First-principles data

With r2SCAN, we obtain for Cu₂LiSi in Fm-3m, #225 a product of λ and the phonons' mean square energy in r2SCAN of 194 meV² and a logarithmic mean energy of the phonons that couple in r2SCAN of 19.4 meV. Calculations on Ta₄C₃ in R3m, #160 with r2SCAN yield a product of λ and the phonons' mean square energy in r2SCAN of 577 meV² and a logarithmic mean energy of the phonons that couple in r2SCAN of 26.7 meV.